DFT results

| Formula | Symmetry | Case | Functional | Remark | Result |
|---|---|---|---|---|---|
| ZrCuGe2 | P4/nmm, No. 129 | (1 1 1) surface | r2SCAN | - | vacuum work function 4.39 eV |
| ZnBeSi2N4 | Pc, No. 7 | (0 1 0) surface, against: TiO2 | r²SCAN+rVV10 | about 0.4 eV less on a face of like energy | semi-local DFT ionization potential (IP) 6.76 eV; semilocal EA 1.53 eV |